Calculations on an excess fluorine atom in a-W₂C (one supercell, highest-energy transition state of the easiest percolating path, with W atoms at 2.05, 2.05 and 2.06 Å, ZPE not included) with RPBE on rescaled r2SCAN geometries (remark: not checked against measurements; an unconverged hop may be higher; for H in metallic glasses such barriers are mostly above the measured ones; a learned potential made the glass) yield an E_a,perm (per atom, vs. F₂ gas) of 1.30 eV.